Computed values

[PBE] trigonal Li2BaMgAsPO8 (space group P3, no. 143) (remark: doubtful: it includes the strain energy of another functional's geometry): excess enthalpy over a mechanical mixture of P-3 Li2BaMgP2O8 and P-3 Li2BaMgAs2O8 = 6.006 meV per atom